Simulation summary

We ran r²SCAN + Landauer transport on the Cl-doped Σ5 (310)[001] symmetric tilt grain boundary in bcc Mo (substituting for Mo, 6.37 solute atoms per nm²) (remark: this method missed its lab check on pure metals' clean boundaries; the solute changed the boundary's structure; may not be converged) and found that its increase in resistance-area product over the clean boundary is 0.76 fΩ m², its Sharvin-corrected specific resistance is 1.43 fΩ m², its mean electron reflection probability is 63.7 % and its G/A (Landauer) is 0.4458 ×10¹⁵ S/m².

When S at the Σ5 (310)[001] symmetric tilt grain boundary of Cu (fcc) (substituting for Cu, 4.95 solute atoms per nm²) is calculated with PBEsol + Landauer transport (remark: the same calculation in r2SCAN missed its lab check on pure metals' clean boundaries; the solute changed the boundary's structure), the increase in resistance-area product over the clean boundary is 0.466 fΩ m², the Sharvin-corrected specific resistance is 0.617 fΩ m², the mean electron reflection probability is 41.5 % and the G/A (Landauer) is 0.6717 ×10¹⁵ S/m².

When Mo impurity at the hcp Ru (20-21)[1-210] symmetric tilt GB (substituting for Ru, 4.18 solute atoms per nm²) is calculated with r²SCAN + Landauer transport (remark: this method missed its lab check on pure metals' clean boundaries; may not be converged), the increase in resistance-area product over the clean boundary is 0.098 fΩ m², the Sharvin-corrected specific resistance is 0.565 fΩ m², the mean electron reflection probability is 45.9 % and the G/A (Landauer) is 0.8125 ×10¹⁵ S/m².